First-principles data

According to SevenNet-l3i5 (machine-learned potential), Hf2CN (space group R-3m, no. 166) (-0.75% uniaxial strain parallel to [0001]) has an energy relative to the unstrained cell of 0.706 meV/atom and a uniaxial stress, positive in tension of -2.474 GPa.
At the DFT (r2SCAN) level, smithsonite (zinc(II) carbonate) ((0001) in-plane biaxial strain of +1.6%) shows a calculated band gap of 4.41 eV.
At the PET-OMAD-S (machine-learned potential) level, VWMo2Si8 (space group I-4m2, no. 119) shows a lowest optical phonon at the zone centre (negative if imaginary) of 162.8 cm⁻¹.
At the PBE+D3(BJ) level, AuAlCl4 (space group C2/m) shows a mean distance from the Al site to its 6 nearest neighbours of 2.351 Å.
According to DFT (PBEsol), Na3As (trisodium arsenide) (space group Fm-3m, no. 225) (-1% uniaxial strain parallel to [110]) has a density of 2.711 g/cm³, a mean distance to the nearest neighbour of 3.053 Å, a shortest distance from As to its first shell of neighbours of 3.052 Å, a longest distance from As to its first shell of neighbours of 3.066 Å and a mean transverse strain of 0.323 %. In the lab, unstrained Na3As (P63/mmc) shows a density of 2.36 g/cm³.
At the DFT (PBEsol) level, In2CoNiBi2 (space group R3m, no. 160) (+2.25% uniaxial strain parallel to [0001]) shows a volume of 21.1 Å³/atom.
At the GW (G₀W₀@PBE) level, antifluorite Li2Se (space group Fm-3m) shows a calculated smallest direct gap of 4.956 eV.
According to SevenNet-l3i5 (machine-learned potential), TaNb2WRu2 (space group P4mm, no. 99) ((110) in-plane biaxial strain of -0.75%) has a volume of 16.4 Å³/atom.
According to DFT (PBEsol), Mg2ZnO3 (space group P-3m1, no. 164) ((0001) in-plane biaxial strain of -2.4%) has an energy relative to the unstrained cell of 13.66 meV/atom and a mean in-plane stress, positive in tension of -9.774 GPa.
At the revPBE level, Ga2InPSb2 (space group P3m1, no. 156) shows a density of states within about 0.2 eV of the Fermi level of 0.098 states/eV per atom.
At the rev-vdW-DF2 level, Pt2ZnSn (space group F-43m, no. 216) (under 8 GPa pressure) shows a volume of 16.4 Å³/atom.
At the DFT (PBEsol) level, Mn2Ni4CdGa (space group R-3m, no. 166) (with the lattice vectors of Mn2Ni4InGa) shows a mean distance to the nearest neighbour of 2.454 Å and a mean distance from the Cd site to its 14 nearest neighbours of 2.730 Å.
At the GFN1-xTB (tight binding) level, Sn2Ge5Si (space group P3m1) shows a volume of 25.9 Å³/atom.
According to PET-OMat-S (machine-learned potential), CoZnO2 (space group Cm) has a volume of 12.3 Å³/atom.
At the PBE+D3(BJ) level, In4Se3S (space group R3m, no. 160) ((0001) in-plane biaxial strain of -2.4%) (remark: doubtful) shows an energy relative to the unstrained cell of 8.125 meV/atom.
According to PBEsol0, WMoS3Se (space group P3m1, no. 156) (+6.75% shear deformation between [1-100] and [11-20]) has a calculated smallest direct gap of 2.959 eV.
According to DFT (LDA), MoN (molybdenum mononitride) (space group P63/mmc, no. 194) has a density of states within about 0.2 eV of the Fermi level of 0.400 states/eV per atom.
At the DFT (PBEsol) level, In3Ga2P3As2 (space group R3m, no. 160) (under 2 GPa pressure) shows a lattice constant a of 4.053 Å, a lattice constant c of 49.87 Å, a density of 5.103 g/cm³, a mean distance to the nearest neighbour of 2.466 Å, a shortest distance from In to its first shell of neighbours of 2.502 Å and a longest distance from In to its first shell of neighbours of 2.547 Å.
At the DFT (PBE) level, Hf3ZrCN3 (space group R3m) (-0.5% uniaxial strain along [0001]) shows a density of states within about 0.2 eV of the Fermi level of 0.290 states/eV per atom, an energy relative to the unstrained cell of 0.389 meV/atom and a uniaxial stress, positive in tension of -1.849 GPa.
According to DFT (PBEsol), In2GaSb3 (space group Imm2, no. 44) (+1.2% uniaxial strain parallel to [100]) has a lattice constant a of 4.575 Å, a lattice constant b of 13.53 Å, a lattice constant c of 6.331 Å, a density of 5.630 g/cm³, a mean distance to the nearest neighbour of 2.713 Å and a shortest distance from Ga to its first shell of neighbours of 2.649 Å.
At the r2SCAN+rVV10 level, Ba2ZrRuO6 (space group P4/mmm, no. 123) shows a density of states within about 0.2 eV of the Fermi level of 0.206 states/eV per atom, a spin polarisation near the Fermi level of -82.70 % and a largest spin moment on one atom of 1.539 μB.
At the DFT (r2SCAN) level, InAlPAs (space group Pm, no. 6) shows a calculated band gap of 1.48 eV.
According to DFT (PBEsol), HfZr2O6 (space group I4/mmm, no. 139) (remark: doubtful) has a hole mass (harmonic mean over directions) of 0.707 m_e.
According to AM05, Cu2InGaSe4 (space group I-42m) (+2.25% uniaxial strain along [001]) has an energy relative to the unstrained cell of 1.450 meV/atom and a uniaxial stress, positive in tension of 0.910 GPa.
At the DFT (PBEsol) level, a 2D slab of GeS (germanium(II) sulfide) shows a mean in-plane Young's modulus of the sheet of 68.31 N/m.
At the PET-MAD-S 1.6 (machine-learned potential) level, SrPbTiSnO6 (space group R3m, no. 160) (+1.5% uniaxial strain parallel to [0001]) shows a volume of 12.9 Å³/atom.
At the DFT (r2SCAN) level, MgAuF3 (space group Pm-3m, no. 221) (with the lattice vectors of MgHgF3) shows a calculated smallest direct gap of 1.078 eV.
According to PBEsol0, Cd2Ti2P3Cl3 (space group C2/m, no. 12) (under 1.5 GPa pressure) has a calculated smallest direct gap of 1.856 eV.
At the DFT (PBEsol) level, Cs2Ni3P2I2 (space group Fmm2, no. 42) ((100) in-plane biaxial strain of -1%) shows an energy relative to the unstrained cell of 0.633 meV/atom and a mean in-plane stress, positive in tension of -0.324 GPa.
According to DFT (LDA), GeSn5N8 (space group Pm, no. 6) (remark: doubtful) has a hole mass (harmonic mean over directions) of 2.124 m_e.
At the DFT (PBE) level, Na3As-type trirubidium arsenide (space group P63/mmc, no. 194) ((0001) in-plane biaxial strain of -2%) shows a strain normal to the (0001) plane of 0.774 %.
At the PET-OMat-S (machine-learned potential) level, MgGeN2 (magnesium germanium nitride) (space group P3m1, no. 156) (under 2 GPa pressure) shows a lowest optical phonon at the zone centre (negative if imaginary) of 141.8 cm⁻¹.